DFT results

## Hf8C2N3 [C2/m, No. 12]
r2SCAN meta-GGA results
ΔHf: -1.21 eV atom⁻¹

## YZrRhCu [F-43m]
r2SCAN meta-GGA results
mean Bader effective charge QB of Y: 1.59 e
mean Bader effective charge QB of Zr: 1.41 e
mean Bader effective charge QB of Rh: -1.96 e
mean Bader effective charge QB of Cu: -1.05 e

## Tl2SeBr2Cl4 [I4/m, No. 87]
r2SCAN+rVV10 results
mean Bader effective charge QB of Tl: 0.78 e
mean Bader effective charge QB of Se: 1.14 e
mean Bader effective charge QB of Br: -0.37 e
mean Bader effective charge QB of Cl: -0.49 e

## Ni2MnFe3P6O24 [R3, No. 146]
r2SCAN+U results
electronic DOS at the Fermi energy: 0.24 per eV per atom

## In2Cs8O7 [P2_1/c, No. 14]
HSE06 hybrid DFT results
calculated energy gap: 3.39 eV

## Zn5In2Te8 [I-4m2]
r2SCAN+rVV10 results
stiffness matrix element C11: 75.4 GPa
stiffness matrix element C12: 16.9 GPa
stiffness matrix element C13: 32.5 GPa
stiffness matrix element C33: 58.8 GPa
stiffness matrix element C44: 28.5 GPa
stiffness matrix element C66: 13.2 GPa

## TlAgHg2Cl8 [P-1]
r2SCAN + SOC results
bandgap (r2SCAN, SOC included): 0.97 eV

## Sn3Zn2O8 [C2/m, No. 12]
r2SCAN meta-GGA results
shear modulus G: 54.3 GPa
Young's modulus: 144 GPa
ν: 0.33
calculated density: 6.36 g/cm^3
incompressibility K: 127 GPa
universal elastic anisotropy index: 1.9

## OsYLi4O6 [C2, No. 5]
HSE06 hybrid DFT results
calculated energy gap: 2.86 eV

## C13H17BrClNO2 [P21]
r2SCAN+rVV10 shifted to the HSE06 gap results
589 nm index of refraction with vibration direction approximately normal to (100): 1.63
b-axis refractive index at 589 nm: 1.64
n(589 nm) at 7° from c: 1.78

## CuK3Cl5 [I422, No. 97]
r2SCAN+U+rVV10 results
magnetic polarization J: 0.048 T

## Al5Cu7Ti [Imm2, No. 44]
r2SCAN meta-GGA results
interband ε2 at 0.5 eV: 99
interband ε2 at 0.75 eV: 56
interband ε2 at 1 eV: 36
interband ε2 at 1.25 eV: 30
interband ε2 at 1.5 eV: 28
interband ε2 at 2 eV: 22

## YSc2Ni4Ge4 [Immm]
r2SCAN meta-GGA results
ε1 at 633 nm: 6.8
ε2 at 633 nm: 20

## KTb(C2O4)(SO4)·H2O [P2_1/c, No. 14]
r2SCAN+rVV10 results
conduction-band effective mass: 3.90 mₑ

## Ir2RhFe3 [Cmmm, No. 65]
r2SCAN meta-GGA results
mean atoms-in-molecules (AIM) basin volume for Fe: 9.4 Å³
mean atoms-in-molecules (AIM) basin volume for Rh: 15.9 Å³
mean atoms-in-molecules (AIM) basin volume for Ir: 17.9 Å³

## BaBiO3 [R3]
r2SCAN meta-GGA results
electron density-of-states effective mass: 5.2 mₑ
electron effective density of states (Nc) at 300 K: 3e+20 cm^-3
energy separation between the two lowest conduction bands: 1.72 eV
effective hole mass: 5.0 mₑ
m*_DOS,h: 13 mₑ
300 K effective density of valence-band states NV: 1.2e+21 cm^-3